* Al6Cu2Ru (space group I4/mmm, tetragonal): PET-OMAD-S (machine-learned potential) lowest zone-centre optic mode frequency (negative when imaginary) 100.4 1/cm
* Ga2InYN4 (space group I-4, tetragonal): PET-OMat-S+D3(BJ) (machine-learned potential) lowest zone-centre optic mode frequency (negative when imaginary) 139.6 1/cm